DFT results

Formula & Space group & Case & Theory & Remark & Result \\
\hline
Al₄Sb₃As & P-43m & oxygen atom occupying an arsenic lattice site, ordered alloy, at the chemical-potential limit that minimizes the defect formation energy, μ_O = -5.61 eV and μ_As = -1.22 eV referenced to the elements & r2SCAN+rVV10 with HSE06 band edges & not checked against measurements & formation energy at the VBM for charge state +1 2.63 eV; formation energy at the VBM for charge state 0 3.43 eV; formation energy at the VBM for charge state -1 4.21 eV; formation energy with the Fermi level at midgap 3.35 eV \\
InAlP₂ & P-4m2 & nickel atom occupying an indium lattice site, optimal growth conditions for doping, Ni at -0.66 eV and In at -0.45 eV on a chemical-potential scale where the pure elements are 0 & r2SCAN with HSE06 band edges & not checked against measurements & formation energy at the VBM for charge state 0 1.94 eV; formation energy at the VBM for charge state -1 2.71 eV; formation energy at the VBM for charge state -2 4.57 eV; formation energy with the Fermi level at midgap 1.57 eV \\
luzonite Ga₃AlAs₄ & - & yttrium atom occupying an aluminum lattice site, ordered alloy, at the chemical-potential limit that minimizes the defect formation energy, μ_Y = -2.73 eV and μ_Al = -0.34 eV referenced to the elements & r2SCAN with HSE06 band edges & not checked against measurements & formation energy at the VBM for charge state 0 2.36 eV; formation energy with the Fermi level at midgap 2.36 eV \\
hexagonal La₂O₃ & - & copper atom occupying a lanthanum lattice site, optimal growth conditions for doping, Cu at -0.62 eV and La at -7.53 eV on a chemical-potential scale where the pure elements are 0 & r2SCAN with HSE06 band edges & a lower state may be missing; not checked against measurements & formation energy at the VBM for charge state -3 11.09 eV \\